First-principles data

* m-hafnium dioxide, Sn_Hf-Ba_Hf complex: DFT-r2SCAN metastable transition level ε(-2/-3) measured from the VBM 4.44 eV
* rutile titanium(IV) oxide [P4_2/mnm, #136], Nb_Ti-Mg_Ti complex: DFT-HSE06 (remark: sensitive to the host's soft mode) metastable transition level ε(0/-1) measured from the VBM 0.25 eV, metastable transition level ε(0/-1) measured down from the CBM 3.14 eV
* hafnium zirconate [Pc, #7], Si_Hf-La_Hf complex, chemically ordered alloy: DFT-r2SCAN (remark: La_Hf–Si_Hf(-1) can rearrange into a lower defect) metastable transition level ε(-1/-2) measured from the VBM 4.57 eV
* aluminium arsenide, O_As-O_As complex: DFT-HSE06 metastable transition level ε(+2/+1) measured from the VBM 0.70 eV, metastable transition level ε(+2/+1) measured down from the CBM 1.39 eV